crystal  method  remark  shortest Sn–Se interatomic distance at charge +1 [angstrom]  Sn Bader charge, charge state +1 [e]  shortest Sn–Se interatomic distance at charge 0 [angstrom]  Sn Bader charge, charge state 0 [e]  total spin moment, charge state -1 [μB]  shortest Sn–Se interatomic distance at charge -1 [angstrom]
Sn on W's site in free-standing monolayer 2H-WSe2  HSE06 hybrid DFT  such sites, shapes and spins missed their lab check  2.66  1.35  2.63  1.38  1  2.61